Crystal; Symmetry; Case; Method; Substitutional energy [eV]
ilmenite-type zinc metagermanate; R-3; B-on-Zn substitution, 1 in 8; PBE; 0.53